[DFT (r2SCAN)] Pb₂Gd₂O₇ (space group Fd3̄m, cubic), Cu interstitial defect: relaxation volume Ω_rel of an interstitial copper atom = 14.4 Å^3, net spin moment change of the simulation cell after inserting one copper atom = 0.01 μ_B
[DFT (PBEsol)] Ti₃₀WMo₆N₃₉ (space group P3̄1m, trigonal): V/N = 9.5 Å^3/atom
[hybrid DFT (HSE06)] orthorhombic Ba2TiO4 (space group Pnma): formation energy per atom = -3.11 eV atom⁻¹; vs measured: Ba2TiO4 (P21/c): formation enthalpy = -538 kcal/mol, or -3.333 eV/atom (298 K)
[DFT (r2SCAN)] MgSn(BO3)2 (space group R-3): formation energy per atom = -2.52 eV atom⁻¹
[DFT (r2SCAN)] Ba2Ta7O9S (space group P4/nmm): ρ = 10.34 g/cm^3, energy above the convex hull of competing phases = 65 meV per atom, cohesive energy = 7.10 eV atom⁻¹, total density of states (TDOS) at E_F = 0.14 per eV per atom
[DFT (r2SCAN)] NiIn4Nb5O20 (space group P2/c): V/N = 11.8 Å^3/atom
[r²SCAN+U+rVV10] CrICl (space group Cm, monoclinic): E_exfol = 13.1 meV/Å²
[DFT (r2SCAN)] NaW₂O₅(AsO₄) (space group P2₁2₁2₁, orthorhombic): calculated bandgap energy = 2.31 eV